Computed values

Within r²SCAN+rVV10, HfP2S8 (P-4n2, tetragonal) is found to have a theoretical direct gap E_g^dir of 1.84 eV and a theoretical band gap including spin-orbit coupling of 1.83 eV.
EuNiAtO6 (P312, trigonal) was studied in r²SCAN+U, where its magnetic moment at the Eu site equals 6.03 μB and its magnetic moment at the Ni site equals 1.65 μB.
Within r²SCAN+U, Ni3V2O8 (Cmce) is found to have a mean Ni Bader volume of 8.5 Å^3, a mean V Bader volume of 7.4 Å^3 and a mean O Bader volume of 12.3 Å^3.
NaPbYF6 (P4_2nm, tetragonal) was studied in r²SCAN, where its shortest Y–F bond length equals 2.17 Å, its shortest Na–F bond length equals 2.30 Å and its shortest Pb–F bond length equals 2.41 Å.
Within r²SCAN+rVV10, TlY2CuTe4 (Cmcm, orthorhombic) is found to have an average Bader charge of Tl of 0.53 e, an average Bader charge of Y of 1.85 e, an average Bader charge of Cu of 0.17 e and an average Bader charge of Te of -1.10 e.
orthorhombic La2Ti2O7 (Cmc2_1, orthorhombic) was studied in r²SCAN, where its valence-band separation E_v1 − E_v2 equals 0.00 eV.
Within r²SCAN, Y2In3Ga3 (Pmmm) is found to have a 400–700 nm absorption cross section per volume of a sphere in water in the small-particle limit of 11 μm²/μm³ and a 700–1350 nm absorption cross section per volume of a sphere in water in the small-particle limit of 3.5 μm²/μm³.
Within r²SCAN, PtCu14Zn (Amm2, orthorhombic) is found to have an electric field gradient V_zz at Zn of -4.99 ×10²¹ V/m², a Zn quadrupolar asymmetry parameter η_Q of 0.05, an abs(C_Q) for Zn of 14.7 MHz and a max. NQR freq. (Zn) of 4.41 MHz.